K2SrSnTe4 [I-42m, #121], uniaxial strain ∥ [100]: +1.5% by HISS+SOC → calculated energy band gap 1.88 eV
FeIr2Rh [I-4m2, #119], under 2 GPa by HSE → calculated energy band gap 0.00 eV